PBEsol predicts that the Pb_Ti defect (site 3 of 5) in Ti₅Cr₂C₂N₅ (space group #160) (dopant: Pb, 20%) has a density of states within about 0.4 eV of the Fermi energy of 0.385 states/eV per atom, a spin polarization near the Fermi level of 22.50 %, a total spin moment per cell of 4.25 Bohr magnetons and a largest on-site spin moment of 2.154 Bohr magnetons.
PBEsol predicts that the neutral Vac_Pd defect (site 3 of 4) in Mg₂MoPd₉ (space group #123) (supercell size: 48 atoms, reference: pure elements) has a ΔEf of 1.65 eV.